BiSbWO6 [Cm] by PET-OMAD-S (machine-learned potential) → maximum phonon frequency at Γ (simulation cell) 893.6 1/cm
Mg4SnGeO8 [Cm] by rigid-ion Morse (force field) → maximum phonon frequency at Γ (simulation cell) 808.0 1/cm
ordered Sn0.25Si0.75O2 [P3m1] by MACE-MPA-0 (machine-learned potential) → maximum phonon frequency at Γ (simulation cell) 1193 1/cm
SrCaMoAgO6 [Cm] by PET-OMat-S (machine-learned potential) → maximum phonon frequency at Γ (simulation cell) 716.6 1/cm
CaPtGe [P2_13] by HSE06 → maximum phonon frequency at Γ (simulation cell) 266.6 1/cm, νH 0.434
ordered SrHf0.5Ti0.5O3 [I4/m] by PBEsol → maximum phonon frequency at Γ (simulation cell) 822.4 1/cm
Ba4Al4P4ON [Cmmm] by SevenNet-0 (machine-learned potential) → maximum phonon frequency at Γ (simulation cell) 373.2 1/cm, mixing enthalpy with respect to I4/mmm Ba2Al2P2O and I4/mmm Ba2Al2P2N -8.151 meV/atom
ordered PbSnSe0.5S0.5Te [Pmm2] by SG4 → maximum phonon frequency at Γ (simulation cell) 158.2 1/cm